DFT results

r²SCAN gives a substitutional Ge impurity at the Au site in A15 AuTa<sub>3</sub> (substituted fraction x = 1/8) an a of 5.208 Å, an average nearest-neighbor distance at the 12-coordinate dopant site of 2.836 Å and a ΔV/V (per-atom volumes) of -0.460 %. r²SCAN predicts that ordered GaP<sub>0.5</sub>As<sub>0.5</sub> (space group #6) has an a of 6.810 Å, a b lattice parameter of 3.931 Å and a lattice constant c of 13.03 Å. GGA-PBEsol gives a substitutional Sr impurity at the Mo site in WC-type molybdenum monocarbide (substituted fraction x = 1/18) an a of 2.925 Å, a lattice constant c of 2.825 Å, an average nearest-neighbor distance at the 6-coordinate dopant site of 2.395 Å and a ΔV/V (per-atom volumes) of 3.060 %. GGA-PBEsol gives tetragonal U2RuC2 (space group #139) an a of 3.398 Å and a lattice constant c of 12.31 Å. Experiment gives U2RuC2 (I4/mmm) c = 12.57 Å (filled MoSi2 type). r²SCAN predicts that Al<sub>3</sub>N<sub>2</sub>O<sub>6</sub>Sc<sub>3</sub> (space group #12) has an a of 10.25 Å, a b lattice parameter of 5.929 Å and a lattice constant c of 6.010 Å. HSE gives Al<sub>3</sub>GaInN<sub>5</sub> (space group #44) an a of 3.189 Å, a b lattice parameter of 3.189 Å and a lattice constant c of 22.59 Å. r²SCAN predicts that AgRh<sub>2</sub>Zn<sub>3</sub> (space group #65) has an a of 4.227 Å, a b lattice parameter of 12.73 Å, a lattice constant c of 3.096 Å, a density of 10.16 g/cm^3, a mean nearest-neighbor separation of 2.579 Å and a shortest interatomic distance of 2.561 Å. r²SCAN predicts that chromium aluminum carbide (Cr<sub>2</sub>AlC) (space group #160) has an a of 2.820 Å and a lattice constant c of 19.02 Å. r²SCAN gives Cu<sub>2</sub>P<sub>3</sub>Y<sub>2</sub> (space group #2) an a of 3.942 Å, a b lattice parameter of 7.514 Å and a lattice constant c of 9.034 Å. r²SCAN predicts that a substitutional Sc impurity at the Ca site in calcium chloride (CaCl<sub>2</sub>) (space group #60) (substituted fraction x = 1/8) has an a of 6.242 Å, a b lattice parameter of 7.616 Å, a lattice constant c of 6.892 Å, an average nearest-neighbor distance at the 6-coordinate dopant site of 2.638 Å and a ΔV/V (per-atom volumes) of -1.684 %. r2SCAN+D3(BJ) predicts that TaMoS3Se (space group P3m1) has an a of 3.279 Å and a lattice constant c of 24.89 Å. r²SCAN gives Cd substituting for Pt (site 1 of 2) in D024 TiPt3 (space group P63/mmc) (1 in 24) an a of 5.559 Å, a lattice constant c of 9.097 Å, an average nearest-neighbor distance at the 12-coordinate dopant site of 2.805 Å and a ΔV/V (per-atom volumes) of 0.806 %. r²SCAN gives a substitutional N impurity at the S site in AgS<sub>4</sub>Zr<sub>2</sub> (space group #227) (substituted fraction x = 1/32) an a of 10.68 Å, an average nearest-neighbor distance at the 4-coordinate dopant site of 2.161 Å and a ΔV/V (per-atom volumes) of -1.226 %. HSE06+D3 predicts that Bi<sub>2</sub>Cl<sub>2</sub>SSe (space group #8) has an a of 7.036 Å, a b lattice parameter of 4.060 Å, a lattice constant c of 12.44 Å, a density of 5.606 g/cm^3, a mean nearest-neighbor separation of 2.815 Å and a mean separation ⟨d⟩ between selenium and its 3 closest neighbors of 2.817 Å. r²SCAN gives a substitutional As impurity at the Te site in CaGeTe<sub>2</sub> (space group #166) (substituted fraction x = 1/14) an a of 4.328 Å, a lattice constant c of 21.82 Å, an average nearest-neighbor distance at the 6-coordinate dopant site of 2.869 Å and a ΔV/V (per-atom volumes) of -1.481 %. GGA-PBEsol gives Mn substituting for Rh in MgZrRuRh (space group F-43m) (1 in 8) an a of 6.325 Å, an average nearest-neighbor distance at the 8-coordinate dopant site of 2.774 Å and a ΔV/V (per-atom volumes) of 0.370 %. r²SCAN gives copper bismuthate (Bi<sub>2</sub>CuO<sub>4</sub>) (space group #139) an a of 3.921 Å and a lattice constant c of 12.48 Å. r²SCAN gives Ta10Ga6C (space group P-31m) an a of 7.685 Å and a lattice constant c of 5.252 Å. r²SCAN predicts that a substitutional Ge impurity at the As site in chalcopyrite-ordered GaAs<sub>0.5</sub>Sb<sub>0.5</sub> (substituted fraction x = 1/8) has an a of 5.893 Å, a lattice constant c of 11.83 Å, an average nearest-neighbor distance at the 4-coordinate dopant site of 2.444 Å and a ΔV/V (per-atom volumes) of 0.019 %. r²SCAN gives Cd substituting for Al in AuAl (space group P-31m) (1 in 18) an a of 7.443 Å, a lattice constant c of 4.773 Å, an average nearest-neighbor distance at the 5-coordinate dopant site of 2.778 Å and a ΔV/V (per-atom volumes) of 1.349 %. HSE06+D3 gives antimony sulfide (Sb<sub>2</sub>S<sub>3</sub>) (space group #14) an a of 4.375 Å, a b lattice parameter of 10.08 Å, a lattice constant c of 13.06 Å, a density of 4.143 g/cm^3, a mean nearest-neighbor separation of 2.449 Å and a lattice angle β of the conventional cell of 109.1 degrees. In the lab, Sb2S3 (black, Pnma) shows a density of 4.64 g/cm³ (298 K). GGA-PBEsol gives A7 antimony an a of 4.319 Å and a lattice constant c of 11.06 Å. Experimentally, Sb (R-3m) has a = 4.31, c = 11.279 Å (arsenic structure, 299 K, X-ray diffraction). HSE06+D3 gives CaSb2F12 (space group P-1) an a of 5.321 Å, a b lattice parameter of 5.819 Å, a lattice constant c of 8.907 Å, a density of 3.655 g/cm^3, a mean nearest-neighbor separation of 1.920 Å and a mean interlayer spacing ⟨d⟩ of 8.453 Å. r²SCAN gives Ti3VFe4 (space group P4/mmm) (remark: doubtful) an a of 2.981 Å and a lattice constant c of 11.98 Å.